Within transition-state theory on r²SCAN+rVV10 with rev-vdW-DF2's prefactor, an isolated Pd adatom on clean β-Mo2N(001) (remark: this method missed its lab check on barriers; the slab's magnetism may be an artefact) is found to have a rate constant k_hop(25 °C) per path, second easiest direction of 1.1e-10 s⁻¹, a rate constant k_hop(100 °C) per path, second easiest direction of 3.4e-06 s⁻¹, a rate constant k_hop(250 °C) per path, second easiest direction of 0.46 s⁻¹ and a rate constant k_hop(400 °C) per path, second easiest direction of 320 s⁻¹.
Within transition-state theory on HSE06//r²SCAN+rVV10 with r²SCAN+rVV10's prefactor, a single Au adatom on bare GaAs(110) (remark: the same calculation in r2SCAN+rVV10 missed its lab check on barriers) is found to have a rate constant k_hop(25 °C) per path, second easiest direction of 0.0032 s⁻¹, a rate constant k_hop(100 °C) per path, second easiest direction of 2.8 s⁻¹, a rate constant k_hop(250 °C) per path, second easiest direction of 6400 s⁻¹ and a rate constant k_hop(400 °C) per path, second easiest direction of 460000 s⁻¹.